Within r²SCAN, MgMnGe (space group P4/nmm) is found to have a B_0 of 68 GPa.
the orthorhombic Ni2Rh(015) surface (space group Immm, #71) was studied in r²SCAN, where its surface energy per unit area equals 2.26 J m⁻².